Calculated properties

r²SCAN+rVV10 gives a V$_{\mathrm{Hf}}^{0}$ center in Hf$_{3}$RhCo$_{2}$Al$_{3}$ in P31m (27-atom supercell) an electronic DOS in a window of about ±0.4 eV centered on the Fermi energy of 0.657 states/eV per atom.
DFT (LDA) predicts that LaNi$_{2}$Al$_{5}$ in Immm has an electronic DOS in a window of about ±0.4 eV centered on the Fermi energy of 0.351 states/eV per atom.
r²SCAN+SOC gives a Ta$_{\mathrm{Nb}}$ center in NbSi in P2$_{1}$3 (1 out of 16) an electronic DOS in a window of about ±0.4 eV centered on the Fermi energy of 0.444 states/eV per atom.
DFT-PBEsol predicts that an O$_{\mathrm{N}}$ center (site 2 of 2) in Hf$_{8}$CN$_{4}$ in R-3m (1 out of 8) has an electronic DOS in a window of about ±0.4 eV centered on the Fermi energy of 0.444 states/eV per atom.
vdW-DF-cx gives a v$_{\mathrm{Se}}^{0}$ center (3-fold site) in PdV$_{2}$S$_{2}$Se$_{4}$ in C2/m (27-atom supercell) an electronic DOS in a window of about ±0.4 eV centered on the Fermi energy of 0.428 states/eV per atom, a spin polarisation of the electronic states near the Fermi level of 9.39 %, a total spin magnetic moment of the cell of 1.448 μ_B and a maximum local spin moment of 0.569 μ_B.
HSE03 gives a Ti$_{\mathrm{Hf}}$ center (next to 6 N) in Hf$_{2}$Nb$_{2}$CN$_{3}$ in P4/mmm (1 out of 8) an electronic DOS in a window of about ±0.4 eV centered on the Fermi energy of 0.358 states/eV per atom.
HSE03 predicts that a Sb$_{\mathrm{Sn}}$ center in Pd$_{6}$SnBi$_{2}$ in Cm (1 out of 4) has an electronic DOS in a window of about ±0.4 eV centered on the Fermi energy of 0.300 states/eV per atom.
r²SCAN-L predicts that a Cu$_{\mathrm{Mg}}$ center in Mg$_{2}$AuAg in P4/mmm (1 out of 16) has an electronic DOS in a window of about ±0.4 eV centered on the Fermi energy of 0.279 states/eV per atom.
DFT-HSE06 predicts that an Y$_{\mathrm{Hf}}$ center in Hf$_{4}$Ru$_{7}$Ge$_{6}$ in Im-3m (1 out of 8) has an electronic DOS in a window of about ±0.4 eV centered on the Fermi energy of 0.249 states/eV per atom.
vdW-DF3-opt2 gives HfTi$_{3}$P$_{2}$ in I4mm an electronic DOS in a window of about ±0.4 eV centered on the Fermi energy of 0.619 states/eV per atom.
HSEsol predicts that a N$_{\mathrm{i}}^{0}$ center in TiNbZn$_{2}$ in P4/mmm (32-atom supercell) has an electronic DOS in a window of about ±0.4 eV centered on the Fermi energy of 0.440 states/eV per atom.
r²SCAN+SOC predicts that a H$_{\mathrm{i}}^{0}$ center in CsCuF$_{3}$ in I4/mcm (30-atom supercell) has an electronic DOS in a window of about ±0.4 eV centered on the Fermi energy of 0.268 states/eV per atom.